Simulation summary

When Re2Ru5B13 (P3m1) is calculated with r2SCAN, the net magnetic moment μ is 0.00 Bohr magnetons per atom.

We ran r²SCAN+U on KVMoF6 (P42/mmc) and found that its maximum on-site magnetic moment is 2.27 Bohr magnetons, its volume magnetization μ$_{0M}$ is 0.00 T and its energy of the lowest non-ferromagnetic order relative to the ferromagnetic state is -53 meV per magnetic atom.

We ran r²SCAN+D4 on arsenic(III) fluoride (Pnma) and found that its net magnetic moment μ is 0.00 Bohr magnetons per atom.

When Li$_{2}$NaSb (Fm-3m) is calculated with r²SCAN+rVV10, the net magnetic moment μ is 0.00 Bohr magnetons per atom.

We ran r2SCAN on BiPO4 (I41/a) and found that its net magnetic moment μ is 0.00 Bohr magnetons per atom.

We ran HSE06 on WPaCr$_{2}$O$_{8}$ (P2) and found that its calculated band gap E$_{g}$ is 1.19 eV.

When SnAuGd (F-43m) is calculated with r2SCAN, the mass density is 10.23 g cm⁻³, the energy above the lowest-energy combination of other phases is -159 meV atom⁻¹ and the energy of cohesion is 4.48 eV atom⁻¹.

We ran r2SCAN on AgCs$_{3}$Se (Pnma) and found that its net magnetic moment μ is 0.00 Bohr magnetons per atom.

We ran r²SCAN+rVV10 on Cu$_{3}$Cs$_{4}$O$_{4}$ (I4/mmm) and found that its formation energy is -0.92 eV atom⁻¹.

When La2BiAs (R-3m) is calculated with r2SCAN, the net magnetic moment μ is 0.00 Bohr magnetons per atom.

When cesium hexafluoroniobate (F-43m) is calculated with HSE06, the calculated min. direct gap is 7.93 eV, the mass density is 2.67 g cm⁻³ and the energy above the lowest-energy combination of other phases is 37 meV atom⁻¹.

When PbSe$_{2}$O$_{6}$ (P-3) is calculated with r²SCAN+rVV10, the formation energy is -0.84 eV atom⁻¹.

In the lab, KAgC2N2 (P-31c) shows a density of 2.36 g/cm³ (298 K). We ran r2SCAN on KAgC$_{2}$N$_{2}$ (R-3) and found that its mass density is 2.44 g cm⁻³, its energy above the lowest-energy combination of other phases is 203 meV atom⁻¹ and its energy of cohesion is 4.80 eV atom⁻¹.

When MnMo2O4 (Fd-3m) is calculated with r²SCAN+U, the mass density is 5.87 g cm⁻³ and the energy above the lowest-energy combination of other phases is -39 meV atom⁻¹.

When SrNdON (P21/c) is calculated with PBE, the mass density is 6.17 g cm⁻³ and the energy above the lowest-energy combination of other phases is 72 meV atom⁻¹.

When AlCoLa$_{3}$ (R3) is calculated with r2SCAN, the net magnetic moment μ is 0.00 Bohr magnetons per atom.